* beta-trisilicon tetranitride, uniaxial strain ∥ [11-20]: +1.5%: DFT-PBE strain energy Es 2.293 meV atom⁻¹, longitudinal stress in uniaxial tension (+) or compression (−) 4.767 GPa
* In2GaP2As in Imm2: HSEsol theoretical energy band gap 1.3 eV
* WMoO6 in P4mm, at 3 GPa: MACE-MPA-0 (machine-learned potential) volume 14 A^3/atom
* W₃MoO₁₂ in P4, -2% equibiaxial strain in (001): PW91+U (remark: doubtful) me* 0.30 m_e
* CdAs2O6 in P-31m, +1.5% biaxial strain in the (0001) plane, other dimensions held: DFT-PBEsol strain energy Es 6.412 meV atom⁻¹, half-trace of the in-plane stress tensor (compression negative) 6.474 GPa
* NiCu₂AuSn₂ in I4mm: PET-OMat-S (machine-learned potential) formation energy -0.1 eV atom⁻¹
* In2AlP2Sb in Imm2, +1.5% biaxial strain in the (100) plane: HSE06@PBE theoretical minimum direct energy gap 0.685 eV
* Zr₃Si₅C₈ in P3m1: SevenNet-l3i5 (machine-learned potential) (remark: without LO-TO splitting) highest-frequency Γ mode without LO–TO splitting 818 cm^-1
* edgarbaileyite (Hg₆Si₂O₇), uniaxial strain ∥ [100]: -0.8%: DFT (LDA) theoretical minimum direct energy gap 1.493 eV
* HfZrO4 in P-4m2: HSE06@PBE theoretical minimum direct energy gap 6.345 eV
* W₃VSe₂Te₆ in Pm: rev-vdW-DF2 theoretical energy band gap 0.0 eV
* VPt2Se6, sheet: DFT-r2SCAN N(E) within ~0.2 eV of EF 0.325 states/eV per atom, spin polarization P close to the Fermi level 62.80 %, largest local magnetic moment (spin contribution) 1.367 μ_B